Within r2SCAN meta-GGA, low-temperature covellite (CuS) is found to have a PDOS(EF) of copper 3d orbitals per eV per atom of Cu of 0.24 and a PDOS(EF) of sulfur 3p orbitals per eV per atom of S of 0.29.
Ag₂RhBr₆ [No. 162] was studied in r2SCAN+rVV10, where its PDOS(EF) of silver 4d orbitals per eV per atom of Ag equals 0.98, its PDOS(EF) of rhodium 4d orbitals per eV per atom of Rh equals 0.63 and its PDOS(EF) of bromine 4p orbitals per eV per atom of Br equals 0.81.
Within r2SCAN meta-GGA, Nb₂Co₂Ir [No. 127] is found to have a PDOS(EF) of niobium 4d orbitals per eV per atom of Nb of 0.42, a PDOS(EF) of cobalt 3d orbitals per eV per atom of Co of 0.33 and a PDOS(EF) of iridium 5d orbitals per eV per atom of Ir of 0.23.
Within r2SCAN meta-GGA, MgPd2ZnAl2 [P-3m1] is found to have a PDOS(EF) of palladium 4d orbitals per eV per atom of Pd of 0.12, a PDOS(EF) of zinc 3d orbitals per eV per atom of Zn of 0.007 and a PDOS(EF) of aluminum 3p orbitals per eV per atom of Al of 0.30.
NbVMnNi9 [R3m] was studied in r2SCAN meta-GGA, where its PDOS(EF) of niobium 4d orbitals per eV per atom of Nb equals 0.27, its PDOS(EF) of vanadium 3d orbitals per eV per atom of V equals 1.16, its PDOS(EF) of manganese 3d orbitals per eV per atom of Mn equals 0.13 and its PDOS(EF) of nickel 3d orbitals per eV per atom of Ni equals 0.27.
Within r2SCAN meta-GGA, V₃Rh₄Zn [No. 51] is found to have a PDOS(EF) of vanadium 3d orbitals per eV per atom of V of 0.79, a PDOS(EF) of rhodium 4d orbitals per eV per atom of Rh of 0.30 and a PDOS(EF) of zinc 3d orbitals per eV per atom of Zn of 0.014.
Within r2SCAN meta-GGA, YAu₂Al₃ [No. 12] is found to have a PDOS(EF) of yttrium 4d orbitals per eV per atom of Y of 0.65, a PDOS(EF) of gold 5d orbitals per eV per atom of Au of 0.067 and a PDOS(EF) of aluminum 3p orbitals per eV per atom of Al of 0.24.
LaSc5Mg4 [P4/mmm] was studied in r2SCAN meta-GGA, where its PDOS(EF) of lanthanum 5d orbitals per eV per atom of La equals 0.69, its PDOS(EF) of lanthanum 4f orbitals per eV per atom of La equals 0.092 and its PDOS(EF) of scandium 3d orbitals per eV per atom of Sc equals 1.09.
Within r2SCAN meta-GGA, Pt4AgZn8 [Pmm2] is found to have a PDOS(EF) of platinum 5d orbitals per eV per atom of Pt of 0.17, a PDOS(EF) of silver 4d orbitals per eV per atom of Ag of 0.037 and a PDOS(EF) of zinc 3d orbitals per eV per atom of Zn of 0.006.
Within r2SCAN+rVV10, EuBi₃O₄Cl₃ [No. 107] is found to have a PDOS(EF) of europium 5d orbitals per eV per atom of Eu of 0.053, a PDOS(EF) of europium 4f orbitals per eV per atom of Eu of 3.63, a PDOS(EF) of bismuth 6s orbitals per eV per atom of Bi of 0.008, a PDOS(EF) of bismuth 6p orbitals per eV per atom of Bi of 0.15, a PDOS(EF) of oxygen 2p orbitals per eV per atom of O of 0.028 and a PDOS(EF) of chlorine 3p orbitals per eV per atom of Cl of 0.020.
Within r2SCAN meta-GGA, CaAgIn₆ [No. 65] is found to have a PDOS(EF) of calcium 3d orbitals per eV per atom of Ca of 0.34, a PDOS(EF) of silver 4d orbitals per eV per atom of Ag of 0.042, a PDOS(EF) of indium 5s orbitals per eV per atom of In of 0.097 and a PDOS(EF) of indium 5p orbitals per eV per atom of In of 0.31.
Within r2SCAN meta-GGA, TiOsGe [Ima2] is found to have a PDOS(EF) of titanium 3d orbitals per eV per atom of Ti of 0.34, a PDOS(EF) of osmium 5d orbitals per eV per atom of Os of 0.34, a PDOS(EF) of germanium 4s orbitals per eV per atom of Ge of 0.004 and a PDOS(EF) of germanium 4p orbitals per eV per atom of Ge of 0.069.